First-principles data

cleavage of the CCl–Br bond in gas-phase CClBr was studied in ωB97M-V//ωB97X-D3(BJ) (remark: not checked against measurements), where its bond dissociation energy at 0 K equals 2.56 eV.
the removal of CO from gaseous FeF(CO) to leave FeF was studied in B2GP-PLYP-D3(BJ)//ωB97X-D3(BJ) (remark: not checked against measurements; spin-contaminated; a ground state's spin is unsure), where its bond dissociation energy at 0 K equals 1.47 eV.
cleavage of the CF₂–Br bond in gas-phase CF₂Br was studied in ωB97M-V//ωB97X-D3(BJ) (remark: not checked against measurements), where its bond dissociation energy at 0 K equals 1.27 eV.
the gas-phase dissociation Rh(O)H → RhO + H was studied in CCSD(T)//ωB97X-D3(BJ) (remark: not checked against measurements; some of this molecule's thresholds have a large triples correction), where its bond dissociation energy at 0 K equals 2.60 eV.